crystal  space group  case  method  remark  result
TaAs$_2$ (tantalum diarsenide)  C2/m  shear strain of +0.75% between the [010] and [001] directions  AK13  -  theoretical band gap 0.00 eV
Ba$_8$Cu$_3$Pd$_3$Zn$_2$  P1  -  DFT (r2SCAN)  -  density 5.479 g/cm³; mean distance to the nearest neighbour 2.918 Å; lattice constant a 6.484 Å; lattice constant b 6.492 Å; lattice constant c 13.33 Å; mean distance from the Pd site to its first shell of neighbours 2.631 Å
Pt$_7$Al  Fm-3m  at 4 GPa  r2SCAN+SOC  -  volume 14.8 Å³ per atom
β-molybdenum digermanide  I4/mmm  uniaxial strain ∥ [110]: -0.8%  DFT-LDA  -  density of states within about 0.2 eV of the Fermi level 0.257 states/eV per atom; mean Fermi velocity 3.893 10⁵ m/s
ScPd8  I4/mmm  -  SevenNet-0 (machine-learned potential)  -  volume 15.7 Å³ per atom
Li$_2$HgSiSSe$_3$  Cm  Cm-ordered, unlike-pair fraction 50%  hybrid DFT (HSE06)  -  volume 23.5 Å³ per atom
Al$_6$PAs$_5$  R3  -  SCAN  doubtful  electron effective mass 0.31 electron masses
InCu2Sn4  R-3m  -  DFT (r2SCAN)  -  density of states within about 0.2 eV of the Fermi level 0.368 states/eV per atom
LiCd$_2$GaSe$_4$  I-4  -  DFT (PBEsol)  -  elastic constant C13 36.88 GPa; elastic constant C33 57.51 GPa; elastic constant C44 21.03 GPa; Poisson's ratio (Hill average) 0.336; longitudinal speed of sound in a polycrystal 3.627 km/s; transverse speed of sound in a polycrystal 1.802 km/s
Cr$_7$Ge  Pm-3  +2% (111) biaxial strain  DFT (r2SCAN)  doubtful  mean distance to the nearest neighbour 2.310 Å; shortest distance from Cr to its first shell of neighbours 2.239 Å
Ti$_3$Te  Pm-3n  uniaxial strain ∥ [001]: -1%  WC  -  density of states within about 0.2 eV of the Fermi level 1.521 states/eV per atom
Gd$_2$B$_3$C$_2$  Cmmm  uniaxial [001] strain of +1.5%, laterally clamped  r2SCAN-L  -  magnetic moment 2.04 μB per atom